{"formula": "Al/Ir-terminated IrAl(110) with adsorbed Al(CH₃)Cl", "xc": "rev-vdW-DF2", "shortest Al–Ir bond length between adsorbate and surface [Å]": 2.57, "shortest Al_ads–Al_surf distance [Å]": 2.84, "shortest Cl–Al bond length between adsorbate and surface [Å]": 2.49, "intramolecular Al–C bond length of the adsorbed species [Å]": 1.96, "intramolecular C–H bond length of the adsorbed species [Å]": 1.10, "intramolecular Al–Cl bond length of the adsorbed species [Å]": 2.28}
{"formula": "amorphous In-Zn oxide (In:Zn = 1:2)", "case": "H atom (neighbours Zn at 1.71 Å (which has 4 O), Zn at 1.85 Å (3 O), In at 1.96 Å (4 O); nearest O at 2.42 and 2.52 Å) at an O vacancy holding two H (charge +1; as two H on metals; the missing O was bonded to 1 In and 3 Zn; nearest metals Zn at 1.7 Å, In at 1.9 Å, Zn at 2.2 Å, Zn at 2.7 Å and In at 3.2 Å)", "xc": "LAK on r²SCAN geometries", "remark": "a learned potential made the glass; this form is never the stable one in HSE06", "isotropic part of the ¹H hyperfine tensor [MHz]": 370, "smallest-magnitude eigenvalue of the ¹H hyperfine matrix [MHz]": 368, "A_mid(¹H) (hyperfine principal value of intermediate magnitude) [MHz]": 369, "strongest principal hyperfine coupling to the hydrogen-1 nucleus [MHz]": 371}
{"formula": "hydrogen-covered silicon (001)-2×1 surface with its in-plane lattice parameter changed by −3.0%", "case": "neutral C atom on Si's site, 2.22 nm² simulation cell", "xc": "rev-vdW-DF2//r²SCAN+rVV10", "remark": "r2SCAN+rVV10 missed its lab check", "segregation energy from the ninth to the sixth atomic layer, negative if favourable [eV]": -0.04}
{"formula": "reaction Ru(dmbd)(CO)3* → Ru(CO)3* + dmbd* on Ru(0001)", "case": "dmbd: 2,3-dimethylbutadiene", "xc": "r²SCAN+rVV10//rev-vdW-DF2", "remark": "the same calculation in rev-vdW-DF2 missed its lab check; a ligand is bound by another atom than usual; the path may rise further; only an estimate, as no saddle converged", "activation barrier relative to the adsorbed reactant [eV]": 1.33}
{"formula": "monoclinic (P21/c) ZrO2 with Y on 6.25% of the cation sites, compensating vacancies on 1.56% of the O sites and uncompensated vacancies on 3.12% of the O sites", "case": "stress-free, one quasi-random Zr30Y2O61 cell", "xc": "r²SCAN+rVV10", "lattice angle β [deg]": 99.0, "volume/cation [Å³]": 35.37}
{"formula": "methylated amorphous SiO₂ as a model for SiOCH, with 2.8 Si–CH₃ nm⁻² and 1.4 OH nm⁻²", "case": "reaction [C5H7O2]* + MoO2Cl2 → Cl* + [C5H7O2]MoO2Cl* at a full inhibitor layer of acetylacetone (enol) (bound by Hacac + OH* → C5H7O2* + H2O; 0.7 per nm²), 1.45 nm² periodic slab model", "xc": "optB88-vdW//r²SCAN+rVV10", "remark": "not checked against measurements; one patch of a glass that a learned potential made; the slab may have a lower form", "reaction energy from the separated reactants to the adsorbed products [eV]": 0.73}
{"formula": "near-interface Si vacancy in SiO₂/Si(110)", "case": "1.0 Å on the Si side of interface 1, site with 1 O and 3 Si bonded neighbours", "xc": "TASK", "remark": "one site in one model; includes a wider rearrangement of the stack; the same calculation in HSE06 missed its lab check", "+1/0 trap level above the silicon valence band edge [eV]": 0.02, "0/-1 trap level above the silicon valence band edge [eV]": 0.77}
{"formula": "CH₃CHCH adsorbed at the Si-terminated (011) face of MnP-structured RhSi, with axes b < a < c", "xc": "r²SCAN+rVV10//rev-vdW-DF2", "remark": "the same calculation in rev-vdW-DF2 missed its lab check", "E_f (vs. CH₄(g), H₂(g)) [eV]": 2.62}
{"formula": "(013) twin interface in monoclinic HfO₂", "xc": "r2SCAN", "remark": "a lower structure may exist; may depend on the cell's size", "shortest Hf-Hf distance [Å]": 3.20, "smallest Hf-O interatomic separation [Å]": 1.94, "shortest O-O distance [Å]": 2.46}
{"formula": "[CuI(H₂O)₃] (solvent: water)", "case": "tetrahedral geometry, singlet state", "xc": "ωB97M-V/SMD//B3LYP-D4 with 12 explicit outer waters", "total intrinsic atomic orbital (IAO) charge on the outer waters [e]": 0.10}
{"formula": "missing O atom with 2 F atoms added, near the boundary of amorphous HfO₂ on amorphous In₃GaZn₂O₈", "case": "in the amorphous In₃GaZn₂O₈, 0.5 Å away from interface 2", "xc": "HISS", "remark": "one site in one model; not checked against measurements", "Eb relative to 2 free F atoms (positive if bound), at fixed charge q = 0 [eV]": 10.55}
{"formula": "low-density a-InGaZnO₄ (5.53 g/cm³) with interstitial F", "case": "site-averaged, EF at the CBM, relative to ½F₂", "xc": "HSE06 (relaxed in HSE06)", "remark": "a learned potential made the glass; not checked against measurements", "E^f (q = -1) [eV]": -3.41}